DFT results

Al3 Cu1 Ni2 (#164), on the lattice of Pd2CuAl3 by PBEsol (remark: without LO-TO splitting) → maximum zone-center phonon frequency (no LO-TO splitting) 268 cm-1
As3 Ga1 In4 P2 (#160) by PET-OMat-S (machine-learned potential) (remark: without LO-TO splitting) → maximum zone-center phonon frequency (no LO-TO splitting) 309 cm-1